Computed values

We ran ωB97M-V/SMD//B3LYP-D4 on the aqueous cleavage of the B-F bond of [B(OH)F2-F]⁻ by acid hydrolysis with H3O⁺ (3 further explicit waters, etchant at 1 mol/L, dissociative path) (remark: this method missed its lab check; the change with temperature is unreliable; rough, as its top isn't a saddle) and found that its Δ‡G at 80 °C (greatest increase from the reactants or any preceding local minimum) is 82.2 kJ/mol, its per-bond log10 TST rate (rate in s⁻¹) for 1 M etchant at T = 80 °C is 0.7, its Δ‡G at 160 °C (greatest increase from the reactants or any preceding local minimum) is 96.0 kJ/mol and its per-bond log10 TST rate (rate in s⁻¹) for 1 M etchant at T = 160 °C is 1.4.